- Ga2AlSbAs2 in Cm, +2% biaxial strain in the (001) plane, other dimensions held: r²SCAN nearest-neighbor distance averaged over all atoms 2.514 Å, shortest Al–X distance (X in the first shell) 2.497 Å, maximum distance from Al to its first-shell neighbors 2.686 Å